Simulation summary

indium phosphide, Bᵢ, defect charge of +1 | HSE06 | nearest-neighbor B–P distance: 1.73 Å | k_stretch(B–P) for the nearest P: 30.2 eV/Å² | nearest-neighbor B–In distance: 2.25 Å | k_stretch(B–In) for the nearest In: 10.1 eV/Å² | distance from B to each of its 2nd to 4th closest In neighbours: 3.05 Å | radial force constant k_r between B and each of the 2nd to 4th closest neighbouring In atoms: 0.3 eV/Å²